formula & system & method & remark & out-of-plane electric field in the film (negative if it opposes the polarization) [MV/cm] \\
\hline
short-circuited IrO$_2$(101)/AlN(0001)/IrO$_2$(101) capacitor with a wurtzite film and O-terminated electrodes & film thickness 8 cation planes, misfit strain taken up by rutile IrO$_2$, no domain walls & r2SCAN+rVV10 & not checked against measurements; an electrode reconstructed; an interface reacted & -2.4 \\
a shorted capacitor of polar (Pca21) Hf0.5Zr0.5O2 (001) between Ti-ended TiN(111) electrodes & 8 cation planes thick, ordered alloy, rock-salt TiN strained to fit the film, abrupt single-domain model, polarization counted from cubic fluorite, with 1/2 O removed for each outermost cation at its top interface, polarized toward the top interface & TASK on r2SCAN+rVV10 geometries & not checked against measurements; the film became distorted at an interface & -1.5 \\
a shorted capacitor of tetragonal (P4mm) PbTiO3 (001) between Ir-ended IrAl(001) electrodes & 17 cation planes thick, ending in TiO2, CsCl-type IrAl strained to fit the film, abrupt single-domain model & r2SCAN+rVV10 & not checked against measurements; the electrode is strained by up to 8.3%; carriers spilled into the film in r2SCAN+rVV10, so barriers and fields reflect a pinned band edge, not the interface & -2.9 \\
a shorted capacitor of wurtzite ZnO (0001) between Pt(111) electrodes & 8 cation planes thick, fcc Pt strained to fit the film, abrupt single-domain model & PBEsol on r2SCAN+rVV10 geometries & not checked against measurements; carriers spilled into the film in r2SCAN+rVV10, so barriers and fields reflect a pinned band edge, not the interface & 3.2 \\
a shorted capacitor of wurtzite Al0.67Sc0.33N (0001) between W(110) electrodes & 8 cation planes thick, ordered alloy with zigzag chains of the rarer cation, bcc W strained to fit the film, abrupt single-domain model & PBEsol on r2SCAN+rVV10 geometries & not checked against measurements & 2.7 \\
orthorhombic (Pca2_1) ZrO$_2$(001) ferroelectric capacitor with Ta(110) electrodes at zero bias & 8-cation-layer film, bcc-Ta strained to the film lattice, abrupt monodomain model, polarization referenced to the cubic fluorite phase & TASK on r2SCAN+rVV10 geometries & not checked against measurements & 1.5 \\
short-circuited Pd(001)/PbTiO$_3$(001)/Pd(001) capacitor with a tetragonal P4mm film & 17 cation planes thick, ending in PbO, fcc Pd strained to fit the film, abrupt single-domain model & r2SCAN+rVV10 & not checked against measurements & -2.4 \\
wurtzite AlN(0001) film sandwiched between two Pt(111) electrodes under short-circuit boundary conditions & ferroelectric: 8 cation layers, single domain, electrodes: FCC Pt strained to the ferroelectric, interfaces: abrupt & r2SCAN+rVV10 & not checked against measurements; an electrode reconstructed & -0.1 \\
WN(0001)/w-GaN(0001)/WN(0001) junction in short circuit with N termination of both electrodes & single-domain film of 8 cation layers, abrupt interfaces, NiAs-type WN coherently strained to the film & PBEsol on r2SCAN+rVV10 geometries & not checked against measurements; an electrode reconstructed & 0.3 \\
a shorted capacitor of tetragonal (P4mm) BaTiO3 (001) between Ni-ended NiAl(001) electrodes & 17 cation planes thick, ending in TiO2, CsCl-type NiAl strained to fit the film, abrupt single-domain model & r2SCAN+rVV10 & not checked against measurements; carriers spilled into the film in r2SCAN+rVV10, so barriers and fields reflect a pinned band edge, not the interface & -1.2 \\
a shorted capacitor of polar (Pca21) Hf0.5Zr0.5O2 (111) between Ru(0001) electrodes & 6 cation planes thick, ordered alloy, hcp Ru strained to fit the film, abrupt single-domain model, polarization counted from cubic fluorite, with 1/2 F added for each outermost cation at its top interface, polarized toward the top interface & PBEsol on r2SCAN+rVV10 geometries & not checked against measurements & 1.5 \\
WZ GaN(0001) between (0001)-oriented rhenium plates with no voltage across them & 8 cation planes thick, hcp Re strained to fit the film, abrupt single-domain model & RPBE on r2SCAN+rVV10 geometries & not checked against measurements; a band edge may be pinned at the Fermi level & 4.9 \\